Computed values

With r2SCAN+SOC, we obtain for monoclinic Ca₂Zn₂P₃ [C2/m, monoclinic] (remark: The undoped crystal's own electrons and holes change the coefficient by 10 μV/K or more up to 10¹⁸ per cm³ at 600 K and up to 10¹⁹ at 900 K, and the second set's often at heavier doping and lower temperature too. Those values hang on the gap, and on giving electrons and holes the same relaxation time. r2SCAN usually makes a gap too narrow. HSE06 gives these bands a gap of 0.98 eV) a undoped carriers of each sign (300 K) of 3.2e+14 per cm³, a undoped carriers of each sign (600 K) of 2.7e+17 per cm³ and a undoped carriers of each sign (900 K) of 3.2e+18 per cm³.
Calculations on stannite copper zinc tin selenide with r2SCAN+SOC (remark: The undoped crystal's own electrons and holes change the coefficient by 10 μV/K or more up to 10¹⁹ per cm³ at 300 K, up to 10²⁰ at 600 K and up to 10²⁰ at 900 K, and the second set's often at heavier doping and lower temperature too. Those values, of which some even have their sign reversed, hang on the gap, and on giving electrons and holes the same relaxation time. r2SCAN usually makes a gap too narrow. HSE06 gives these bands a gap of 0.57 eV) yield a undoped carriers of each sign (300 K) of 1.7e+18 per cm³, a undoped carriers of each sign (600 K) of 9.7e+18 per cm³ and a undoped carriers of each sign (900 K) of 3.3e+19 per cm³.
With r2SCAN+SOC, we obtain for monoclinic As₂TeSe₂ [C2/m, monoclinic] (remark: The undoped crystal's own electrons and holes change the coefficient by 10 μV/K or more up to 10¹⁸ per cm³ at 600 K and up to 10¹⁹ at 900 K, and the second set's often at heavier doping and lower temperature too. Those values, of which some even have their sign reversed, hang on the gap, and on giving electrons and holes the same relaxation time. r2SCAN usually makes a gap too narrow. HSE06 gives these bands a gap of 0.91 eV) a undoped carriers of each sign (600 K) of 9.8e+16 per cm³ and a undoped carriers of each sign (900 K) of 2e+18 per cm³.
With r2SCAN+SOC, we obtain for Heusler Ru₂TiSn [Fm3̄m, cubic] (remark: The undoped crystal's own electrons and holes change the coefficient by 10 μV/K or more up to 10¹⁹ per cm³ at 300 K, up to 10¹⁹ at 600 K and up to 10²⁰ at 900 K, and the second set's often at heavier doping and lower temperature too. Those values hang on the gap, and on giving electrons and holes the same relaxation time. HSE06 gives these bands a gap of 0.66 eV) a undoped carriers of each sign (300 K) of 2.8e+18 per cm³, a undoped carriers of each sign (600 K) of 3.1e+19 per cm³ and a undoped carriers of each sign (900 K) of 9e+19 per cm³.
Calculations on monoclinic Tl₂CS₃ (thallous thiocarbonate) [C2/c, monoclinic] with r2SCAN+SOC yield a undoped carriers of each sign (900 K) of 2.3e+16 per cm³.
Calculations on pyrite-type osmium(IV) sulfide [Pa3̄, cubic] with r2SCAN+SOC (remark: The undoped crystal's own electrons and holes change the coefficient by 10 μV/K or more up to 10²⁰ per cm³ at 300 K, up to 10²¹ at 600 K and up to 10²¹ at 900 K, and the second set's often at heavier doping and lower temperature too. Those values, of which some even have their sign reversed, hang on the gap, and on giving electrons and holes the same relaxation time. r2SCAN usually makes a gap too narrow. HSE06 gives these bands a gap of 0.67 eV) yield a undoped carriers of each sign (300 K) of 5.3e+18 per cm³, a undoped carriers of each sign (600 K) of 3.1e+19 per cm³ and a undoped carriers of each sign (900 K) of 7.3e+19 per cm³.
With r2SCAN+SOC, we obtain for orthorhombic SrCaZnP₂ [Cmc2₁, orthorhombic] (remark: The undoped crystal's own electrons and holes change the coefficient by 10 μV/K or more up to 10¹⁸ per cm³ at 600 K and up to 10¹⁹ at 900 K, and the second set's often at heavier doping and lower temperature too. Those values hang on the gap, and on giving electrons and holes the same relaxation time. r2SCAN usually makes a gap too narrow. HSE06 gives these bands a gap of 0.99 eV) a undoped carriers of each sign (300 K) of 1.7e+14 per cm³, a undoped carriers of each sign (600 K) of 1.7e+17 per cm³ and a undoped carriers of each sign (900 K) of 2.2e+18 per cm³.
With r2SCAN+SOC, we obtain for monoclinic FeAsS (iron arsenide sulfide) [P2₁/c, monoclinic] (remark: The undoped crystal's own electrons and holes change the coefficient by 10 μV/K or more up to 10¹⁸ per cm³ at 600 K and up to 10²⁰ at 900 K, and the second set's often at heavier doping and lower temperature too. Those values, of which some even have their sign reversed, hang on the gap, and on giving electrons and holes the same relaxation time. r2SCAN usually makes a gap too narrow) a undoped carriers of each sign (600 K) of 3.4e+17 per cm³ and a undoped carriers of each sign (900 K) of 9.8e+18 per cm³.